{"formula": "Co3Ni4Pt2", "sg": "C2/m, monoclinic", "xc": "r2SCAN", "states at Fermi level with spin-orbit coupling [per eV per atom]": 0.89, "cohesive energy with spin-orbit coupling [eV/atom]": 4.78}
{"formula": "HfNiPd6", "sg": "P4/mmm, tetragonal", "xc": "r2SCAN", "states at Fermi level with spin-orbit coupling [per eV per atom]": 0.59}
{"formula": "Sc6Ir7Ga16", "sg": "Fm-3m", "xc": "r2SCAN", "states at Fermi level with spin-orbit coupling [per eV per atom]": 0.38}
{"formula": "La2MgIr4P3", "sg": "P-4m2, tetragonal", "xc": "r2SCAN", "states at Fermi level with spin-orbit coupling [per eV per atom]": 0.32, "cohesive energy with spin-orbit coupling [eV/atom]": 5.50}
{"formula": "HfRhIrAl", "sg": "I-4m2, tetragonal", "xc": "r2SCAN", "states at Fermi level with spin-orbit coupling [per eV per atom]": 0.22, "cohesive energy with spin-orbit coupling [eV/atom]": 6.40}
{"formula": "SrIr3", "sg": "R-3m, rhombohedral", "xc": "r2SCAN", "states at Fermi level with spin-orbit coupling [per eV per atom]": 1.04}
{"formula": "MgZrPtGa", "sg": "F-43m, cubic", "xc": "r2SCAN", "states at Fermi level with spin-orbit coupling [per eV per atom]": 0.36}
{"formula": "LaPdBi", "sg": "P63mc", "xc": "r2SCAN+rVV10", "states at Fermi level with spin-orbit coupling [per eV per atom]": 0.09}
{"formula": "Hf6AuSn", "sg": "Pm-3", "xc": "r2SCAN", "states at Fermi level with spin-orbit coupling [per eV per atom]": 0.52}
{"formula": "Ti2CoPt2CuAl2", "sg": "P-4m2, tetragonal", "xc": "r2SCAN", "states at Fermi level with spin-orbit coupling [per eV per atom]": 0.22, "cohesive energy with spin-orbit coupling [eV/atom]": 5.23}
{"formula": "AmZn3As3", "sg": "P6_3/mmc, hexagonal", "xc": "r2SCAN", "states at Fermi level with spin-orbit coupling [per eV per atom]": 0.36}
{"formula": "TlCuMnS3", "sg": "P2_1/m, monoclinic", "xc": "r2SCAN", "states at Fermi level with spin-orbit coupling [per eV per atom]": 0.32}
{"formula": "Fe3Ir", "sg": "I4/mmm, tetragonal", "xc": "r2SCAN", "states at Fermi level with spin-orbit coupling [per eV per atom]": 0.70, "cohesive energy with spin-orbit coupling [eV/atom]": 5.07}
{"formula": "Ba4N12Te", "sg": "R-3", "xc": "r2SCAN", "states at Fermi level with spin-orbit coupling [per eV per atom]": 0.42}
{"formula": "La6PtAg5", "sg": "Cmmm, orthorhombic", "xc": "r2SCAN", "states at Fermi level with spin-orbit coupling [per eV per atom]": 0.77}
{"formula": "Pd6SiBi2", "sg": "Immm, orthorhombic", "xc": "r2SCAN", "states at Fermi level with spin-orbit coupling [per eV per atom]": 0.34}